GeSbP (Pm); r2SCAN+rVV10; stiffness coefficient c46: -1.0 GPa
CoGeS (P21); r2SCAN meta-GGA; stiffness coefficient c44: 98.5 GPa; stiffness coefficient c55: 89.4 GPa; stiffness coefficient c66: 117 GPa; stiffness coefficient c15: 12.2 GPa; stiffness coefficient c25: -13.7 GPa; stiffness coefficient c35: -31.0 GPa
NH4GdP4O12 (C2/c); r2SCAN meta-GGA; stiffness coefficient c44: 39.4 GPa; stiffness coefficient c55: 31.3 GPa; stiffness coefficient c66: 28.4 GPa; stiffness coefficient c15: -4.6 GPa; stiffness coefficient c25: -0.8 GPa; stiffness coefficient c35: -5.1 GPa
In3SbTe2 (IST) (P-3m1); r2SCAN+rVV10; stiffness coefficient c11: 88.1 GPa; stiffness coefficient c12: 34.5 GPa; stiffness coefficient c13: 39.9 GPa; stiffness coefficient c33: 82.2 GPa; stiffness coefficient c44: 32.0 GPa; stiffness coefficient c14: 7.0 GPa
La2Zn15Al2 (R-3m); r2SCAN meta-GGA; stiffness coefficient c11: 174 GPa; stiffness coefficient c12: 49.4 GPa; stiffness coefficient c13: 41.9 GPa; stiffness coefficient c33: 181 GPa; stiffness coefficient c44: 62.4 GPa; stiffness coefficient c14: -0.8 GPa
La4Ni3Au (Pmm2); r2SCAN meta-GGA; stiffness coefficient c44: 24.9 GPa; stiffness coefficient c55: 12.3 GPa; stiffness coefficient c66: 15.7 GPa
Sc3ZrCo4 (P4/mmm); r2SCAN meta-GGA; stiffness coefficient c11: 203 GPa; stiffness coefficient c12: 71.2 GPa; stiffness coefficient c13: 59.3 GPa; stiffness coefficient c33: 213 GPa; stiffness coefficient c44: 64.8 GPa; stiffness coefficient c66: 77.8 GPa
La2Rh2Ir3B4 (Fmmm); r2SCAN meta-GGA; stiffness coefficient c11: 416 GPa; stiffness coefficient c12: 123 GPa; stiffness coefficient c13: 115 GPa; stiffness coefficient c22: 308 GPa; stiffness coefficient c23: 147 GPa; stiffness coefficient c33: 385 GPa
Ca3InN3 (P63/m); r2SCAN meta-GGA; stiffness coefficient c11: 147 GPa; stiffness coefficient c12: 49.7 GPa; stiffness coefficient c13: 43.6 GPa; stiffness coefficient c33: 155 GPa; stiffness coefficient c44: 54.7 GPa
BaFe2F8 (C2); r2SCAN+U; stiffness coefficient c44: 38.3 GPa; stiffness coefficient c55: 28.3 GPa; stiffness coefficient c66: 32.2 GPa; stiffness coefficient c15: -15.7 GPa; stiffness coefficient c25: -12.2 GPa; stiffness coefficient c35: 3.2 GPa
C7H8CuIN2O (P-1); r2SCAN+rVV10; stiffness coefficient c24: 1.3 GPa; stiffness coefficient c25: 2.0 GPa; stiffness coefficient c26: -3.8 GPa; stiffness coefficient c34: -1.5 GPa; stiffness coefficient c35: -1.0 GPa; stiffness coefficient c36: 1.9 GPa
La2CuZn3 (Pmm2); r2SCAN meta-GGA; stiffness coefficient c44: 28.6 GPa; stiffness coefficient c55: 11.0 GPa; stiffness coefficient c66: 8.8 GPa